Simulation summary

r2SCAN run on ZrFeCo₂ (#166) finished: ρλ along the worst axis = 17.2 ×10⁻¹⁶ Ω m², transport spin polarization P_t = 36 %
r2SCAN run on Ca4RhN (C2/c) finished: ρλ along the worst axis = 48.0 ×10⁻¹⁶ Ω m²
r2SCAN run on V₂Ga₃ (#83) finished: ρλ along the worst axis = 26.7 ×10⁻¹⁶ Ω m²
r2SCAN run on RuRh4In5 (P4/mmm) finished: ρλ along the worst axis = 26.6 ×10⁻¹⁶ Ω m²
r2SCAN+rVV10 run on La₄GePS₂ (#10) finished: ρλ along the worst axis = 30.3 ×10⁻¹⁶ Ω m²
r2SCAN run on Hf₃Pt₁₂Ga (#123) finished: ρλ along the worst axis = 40.4 ×10⁻¹⁶ Ω m²
r2SCAN run on LaIrAl (Pnma) finished: ρλ along the worst axis = 25.4 ×10⁻¹⁶ Ω m²
r2SCAN run on Y₄MgPd₅ (#123) finished: ρλ along the worst axis = 15.5 ×10⁻¹⁶ Ω m²